RPBE on rescaled rev-vdW-DF2 geometries gives interstitial P in the subsurface of Sc-terminated ScSi(010) (cell axes with c < a < b, P density 1.7 nm⁻², best site 2.15 to 4.3 Å into the slab) (remark: the same calculation in rev-vdW-DF2 missed its lab check on pure metals) an incorporation energy of P with μ_P = E(PH3) − 3/2 E(H2) (gas-phase molecules, negative when exothermic) of 1.37 eV and an energy relative to the adsorbed state P* of 2.96 eV. rev-vdW-DF2 gives subsurface interstitial H under the Si/Ti-terminated C54-TiSi2(131) surface (axes a < b < c, 1.4 H atoms/nm², most stable site 2.15–4.3 Å below the surface) (remark: this method missed its lab check on pure metals) an absorption energy of H relative to ½ H2(g) (negative = exothermic) of 0.42 eV and an energy relative to the adsorbed state H* of 0.70 eV. rev-vdW-DF2 predicts that interstitial Cl in the Ti(0001) subsurface (1.9 Cl nm⁻², minimum-energy subsurface site no deeper than 2.15 Å) (remark: this method missed its lab check on pure metals; magnetic, but relaxed without spin) has a ΔE_abs = E(host + Cl) + ½ E(H2, gas) − E(host) − E(HCl, gas) of 0.22 eV and an energy relative to the adsorbed state Cl* of 3.08 eV. BEEF-vdW on rescaled rev-vdW-DF2 geometries gives subsurface interstitial O under the Mo/Si-terminated tetragonal MoSi2(110) surface (1.9 O atoms/nm², most stable site up to 2.15 Å deep) (remark: the same calculation in rev-vdW-DF2 missed its lab check on pure metals; a host atom moved far off its site) an E_abs(O) relative to gas-phase H2O minus H2 (negative = energetically favorable) of 1.41 eV and an energy relative to the adsorbed state O* of 2.34 eV.